Computed values

formula & space group & functional & result \\
\hline
KLi₅Nb₆O₁₂ & P6₃/mmc & hybrid DFT (HSE06) & calculated smallest direct band-gap energy E_g,dir 2.37 eV \\
Sr₄PbO₆ & R-3c & hybrid DFT (HSE06) & calculated smallest direct band-gap energy E_g,dir 3.68 eV; calculated band gap with SOC 3.45 eV \\
Mg₇Ti₁₀N₁₈ & C2 & hybrid DFT (HSE06) & calculated smallest direct band-gap energy E_g,dir 1.80 eV \\
CaAlTaO₅ & P2₁/c & hybrid DFT (HSE06) & calculated smallest direct band-gap energy E_g,dir 5.65 eV \\